Simulation summary

We ran SevenNet-0 (machine-learned potential) on the strontium aluminum niobium oxide Sr2AlNbO6 in P4/mmm, #123 and found that its Hill-averaged shear modulus G_H is 97.52 GPa, its Young's modulus (Voigt–Reuss–Hill average) is 244.4 GPa, its second-order elastic constant C11 is 320.7 GPa, its second-order elastic constant C12 is 96.85 GPa, its second-order elastic constant C13 is 100.1 GPa and its second-order elastic constant C33 is 257.1 GPa. We ran HSE06@PBE on ordered Hf0.25Zr0.75O2 in P1, #1 (uniaxial ε_[001] = +3%, ε_⊥ = 0) and found that its calculated E_g is 5.72 eV. We ran DFT-r2SCAN on cubic K2SnCl6 and found that its average electron effective mass is 0.48 m_e. When V2MnCoAs2 in R3m (-4.5% biaxial strain in the (11-20) plane) is calculated with DFT-PBE, the lowest ω_opt(Γ) (< 0 if imaginary) is 137.2 cm⁻¹. We ran SevenNet-0 (machine-learned potential) on HfVW in Imma and found that its bulk elastic modulus is 183 GPa. When K3Na3Cu6As4 in Cm (-2.25% biaxial strain in the (001) plane) is calculated with DFT-PBEsol (remark: doubtful), the average electron effective mass is 0.30 m_e. When Nb3Al3C5 in P63/mmc is calculated with PET-MAD-S 1.6 (machine-learned potential), the second-order elastic constant C44 is 160.5 GPa, the isotropic Poisson ratio (VRH) is 0.233, the isotropic aggregate V_P is 8.330 km/s, the S-wave velocity of the polycrystalline material is 4.914 km/s and the Debye temperature derived from elastic moduli is 722.0 K. We ran DFT-PBE on MgCdW2O8 in P2 and found that its average volume per atom is 12.1 Å³/atom. We ran DFT-PBEsol on ordered Sr0.5Ca0.5Mg2 in P6_3mc, #186 ((0001) plane strained biaxially by -1.5%) and found that its strain perpendicular to the (0001) plane is 1.051 %. When K2Sb2Al2O7 in P-3m1 (+2.4% shear strain between [1-100] and [0001]) is calculated with DFT-PBEsol (remark: without LO-TO splitting), the top zone-centre optical mode is 987 cm⁻¹. When InGaN2 in P4/mmm (at 20 GPa) is calculated with DFT-PBEsol, the ΔV/V_0 is -8.167 %. In the lab, unstrained BN (h-BN, P63/mmc) shows a band gap of 6.1 eV. We ran GFN1-xTB (tight binding) on hexagonal BN (-1.5% uniaxial strain parallel to [1-100]) and found that its calculated E_g is 3.39 eV.